First-principles data

DFT (r2SCAN) gives Hf2Ti4PdSb (Pm) a theoretical density of 8.906 g/cc, an average nearest-neighbor distance of 2.634 Å, a lattice parameter along the a axis of 5.241 Å, a cell parameter along the b axis of 5.222 Å, a unit-cell parameter c of 5.290 Å and a β (conventional cell) of 90.15 deg.
hybrid DFT (HSE06) predicts that the (100) facet of Cu2Au3Pd3 (Immm) (7.8 Å film) (remark: doubtful: it includes the strain energy of another functional's geometry) has a surface energy γ of 1.37 J/m2.
DFT (PBEsol) predicts that the (10-10) facet of CoTi6S2 (P-62m) (17.3 Å film) has a magnetization M of 0.07 Bohr magnetons per atom.
hybrid DFT (HSE06) predicts that BiMoO4 (Pnc2) has a largest local spin magnetic moment μ_spin of 0.807 Bohr magnetons.
r2SCAN+rVV10 gives HfCoAl (P-62m) an average DOS within approximately ±0.2 eV of the Fermi level of 0.686 states/eV per atom.
MVS predicts that a substitutional nickel impurity at the cobalt site (NiCo) (site 5 of 7) in CuCo (P3m1) (14.3% Ni) has an average DOS within approximately ±0.4 eV of the Fermi level of 0.673 states/eV per atom, a degree of spin polarisation around E_F of -58.80 %, a net μ_spin per cell of 11.34 Bohr magnetons and a largest local spin magnetic moment μ_spin of 1.875 Bohr magnetons.
rev-vdW-DF2 predicts that a substitutional palladium impurity at the platinum site (PdPt) (site 2 of 2) in Pt2IrLa3 (C2/m) (1 in 12) (remark: doubtful: it includes the strain energy of another functional's geometry) has a substitutional energy of 0.61 eV.
DFT (PBEsol) predicts that the (110) surface of La3AuZn2 (P4/mmm) (10.5 Å film) has a work function of 2.89 eV.
hybrid DFT (HSE06) predicts that α-gadolinium(III) sulfide has a magnetization M of 2.80 Bohr magnetons per atom.
PBEsol+D3 gives the (110) facet of HgK2Te2 (C2/m) (14.6 Å film) (remark: doubtful: it includes the strain energy of another functional's geometry) a surface energy γ of 0.27 J/m2.
DFT (r2SCAN) predicts that CoFe2 (Fmmm) has a magnetization M of 2.38 Bohr magnetons per atom.
hybrid DFT (HSE06) predicts that a neutral vacancy on the platinum sublattice (VPt) (next to 1 Pt and 4 Sb) in Pt2BaSb2 (C2/m) (40-atom cell) has an average DOS within approximately ±0.4 eV of the Fermi level of 0.409 states/eV per atom.